Calculated properties

wurtzite cadmium(II) telluride (space group P6_3mc) was studied in r²SCAN, where its calculated density equals 5.65 g/cm³, its decomposition energy ΔEd (compound minus competing phases) equals -331 meV/atom and its E_coh equals 2.24 eV/atom. As measured, CdTe (P63mc) has a density of 5.9 g/cm³ (wurtzite, 300 K). As measured, CdTe (zincblende, F-43m) has a cohesive energy of 2.08 eV per atom.
GaZn2O2N (space group Cmc2_1) was studied in r²SCAN, where its calculated density equals 5.81 g/cm³, its decomposition energy ΔEd (compound minus competing phases) equals 18 meV/atom and its E_coh equals 3.98 eV/atom.
Within r²SCAN, AlAgTeS (space group Cc) is found to have a calculated density of 4.78 g/cm³, a decomposition energy ΔEd (compound minus competing phases) of 48 meV/atom and an E_coh of 3.56 eV/atom.
Within r²SCAN, AuAg3O2 (space group R-3m) is found to have a calculated density of 8.61 g/cm³, a decomposition energy ΔEd (compound minus competing phases) of 16 meV/atom and an E_coh of 3.08 eV/atom.
Within r²SCAN, Ni2Fe3 (space group P4/mmm) is found to have a calculated density of 8.38 g/cm³, a decomposition energy ΔEd (compound minus competing phases) of 19 meV/atom, an E_coh of 4.72 eV/atom and a density of states at the Fermi level of 0.67 per eV per atom.
MnNi12Ca7O32 (space group Cm) was studied in HSE06, where its calculated density equals 4.58 g/cm³ and its decomposition energy ΔEd (compound minus competing phases) equals 149 meV/atom.
Bi7LuSb8O32 (space group C2) was studied in r²SCAN, where its calculated density equals 8.31 g/cm³, its decomposition energy ΔEd (compound minus competing phases) equals 18 meV/atom and its E_coh equals 4.34 eV/atom.
gallium monotelluride (space group R-3m) was studied in r2SCAN+D4, where its calculated density equals 5.35 g/cm³ and its decomposition energy ΔEd (compound minus competing phases) equals 5 meV/atom. When GaTe (monoclinic, C2/m) is measured, the density is 5.44 g/cm³.
Bi3Hf4Te (space group P-6m2) was studied in r²SCAN, where its calculated density equals 11.60 g/cm³, its decomposition energy ΔEd (compound minus competing phases) equals 149 meV/atom, its E_coh equals 4.58 eV/atom and its density of states at the Fermi level equals 0.70 per eV per atom.
Within optB86b-vdW, alpha-dibismuth tritelluride is found to have a calculated density of 7.66 g/cm³ and a decomposition energy ΔEd (compound minus competing phases) of -55 meV/atom. In the lab, it shows a density of 7.862 g/cm³ (tellurobismuthite, Bi2Te2S type, 298 K, X-ray diffraction).
Within r2SCAN+rVV10, AgCuCdSiSe4 (space group Pc) is found to have a calculated density of 5.52 g/cm³, a decomposition energy ΔEd (compound minus competing phases) of 12 meV/atom and an E_coh of 3.47 eV/atom.
Zr3O (space group R32) was studied in LDA, where its calculated density equals 7.08 g/cm³, its decomposition energy ΔEd (compound minus competing phases) equals -12 meV/atom and its density of states at the Fermi level equals 0.46 per eV per atom.
Within r²SCAN, PdCs2C2 (space group P-3m1) is found to have a calculated density of 4.46 g/cm³, a decomposition energy ΔEd (compound minus competing phases) of 1 meV/atom and an E_coh of 4.19 eV/atom.
LiMgCuAl (space group F-43m) was studied in r²SCAN, where its calculated density equals 3.46 g/cm³, its decomposition energy ΔEd (compound minus competing phases) equals 5 meV/atom, its E_coh equals 2.90 eV/atom and its density of states at the Fermi level equals 0.23 per eV per atom.
Within HSE06, BaBi2Nb2O9 (space group Fmm2) is found to have a calculated density of 7.26 g/cm³ and a decomposition energy ΔEd (compound minus competing phases) of 2 meV/atom.
CaCu2Si2 (space group I4/mmm) was studied in r²SCAN, where its calculated density equals 4.62 g/cm³, its decomposition energy ΔEd (compound minus competing phases) equals -35 meV/atom, its E_coh equals 4.27 eV/atom and its density of states at the Fermi level equals 0.29 per eV per atom.
Bi8Se3 (space group R-3m) was studied in rev-vdW-DF2, where its calculated density equals 8.87 g/cm³, its decomposition energy ΔEd (compound minus competing phases) equals 7 meV/atom and its density of states at the Fermi level equals 0.09 per eV per atom.
Within r²SCAN, Cd2Hg2MgTe5 (space group I-4m2) is found to have a calculated density of 6.11 g/cm³, a decomposition energy ΔEd (compound minus competing phases) of 4 meV/atom and an E_coh of 2.13 eV/atom.
TaTi4N4 (space group I4/m) was studied in r2SCAN+rVV10, where its calculated density equals 7.49 g/cm³, its decomposition energy ΔEd (compound minus competing phases) equals 40 meV/atom, its E_coh equals 7.01 eV/atom and its density of states at the Fermi level equals 0.39 per eV per atom.
Within r²SCAN, Al16Zr8C19F (space group R3m) (without spin polarization) is found to have a calculated density of 4.41 g/cm³, an E_coh of 6.25 eV/atom and a density of states at the Fermi level of 0.085 per eV per atom.
Ga5Ag7 (space group C2/m) was studied in PBEsol, where its calculated density equals 9.25 g/cm³, its decomposition energy ΔEd (compound minus competing phases) equals 24 meV/atom and its density of states at the Fermi level equals 0.28 per eV per atom.
Al12Ac (space group I4/mmm) was studied in r²SCAN, where its calculated density equals 3.89 g/cm³, its decomposition energy ΔEd (compound minus competing phases) equals 28 meV/atom, its E_coh equals 3.70 eV/atom and its density of states at the Fermi level equals 0.39 per eV per atom.
chalcopyrite SnBeAs2 was studied in r2SCAN+rVV10, where its calculated density equals 5.23 g/cm³, its decomposition energy ΔEd (compound minus competing phases) equals -77 meV/atom and its E_coh equals 3.61 eV/atom.
LiNbO3-type ULiO3 was studied in r2SCAN+U, where its calculated density equals 7.60 g/cm³ and its decomposition energy ΔEd (compound minus competing phases) equals -34 meV/atom.